{"formula": "Rh(acac)(cod) adsorbed on Rh(211) precovered with 7.3 CO per nm²", "case": "1.78 nm² cell, acac: acetylacetonate, cod: 1,5-cyclooctadiene", "xc": "optB88-vdW//rev-vdW-DF2", "remark": "the same calculation in rev-vdW-DF2 missed its lab check on clean surfaces", "energy of adsorption (negative = exothermic) [eV]": -2.22, "adsorption energy difference from the bare surface (positive if weaker) [eV]": 1.24}